Simulation summary

| Crystal | Symmetry | Functional | r²SCAN energy gap without spin-orbit interaction [eV] |
|---|---|---|---|
| monoclinic rubidium copper palladium sulfide RbCuPdS5 | P21/m, no. 11 | r2SCAN meta-GGA | 1.28 |
| trigonal CaPtTeO6 | P312, no. 149 | r2SCAN meta-GGA | 2.73 |
| rhombohedral barium indium rhodium oxide Ba3InRhO6 | R-3c, no. 167 | r2SCAN meta-GGA | 2.30 |
| monoclinic C10H14CuIS2 | C2/m, no. 12 | r2SCAN meta-GGA | 2.17 |
| trigonal rubidium potassium gold hydride Rb3KAu2H6 | P-3m1, no. 164 | r2SCAN meta-GGA | 2.21 |
| RbCuThTe3 | Cmcm | r2SCAN meta-GGA | 1.35 |
| orthorhombic K3NbO2S2 | Fmm2, no. 42 | r2SCAN meta-GGA | 3.44 |
| monoclinic thallium gallium fluoride TlGaF4 | C2/c, no. 15 | r2SCAN meta-GGA | 4.71 |
| orthorhombic barium tin phosphide Ba3SnP4 | Pnma, no. 62 | r2SCAN meta-GGA | 0.77 |
| monoclinic Li4(OH)3Cl | P21/m, no. 11 | r2SCAN meta-GGA | 5.38 |
| triclinic C14H18ClNO3 | P-1, no. 2 | r2SCAN meta-GGA | 2.61 |
| orthorhombic cesium mercury bromide Cs3Hg2Br7 | Cmmm, no. 65 | r2SCAN meta-GGA | 0.25 |
| tetragonal potassium sodium magnesium telluride KNaMgTe2 | I-4m2, no. 119 | r2SCAN meta-GGA | 2.37 |
| monoclinic calcium gallate | - | r2SCAN meta-GGA | 3.79 |
| monoclinic rubidium barium niobium selenide RbBaNbSe4 | P21/m, no. 11 | r2SCAN meta-GGA | 2.03 |
| rhombohedral Rb2Pb(OH)6 | R-3, no. 148 | r2SCAN meta-GGA | 2.80 |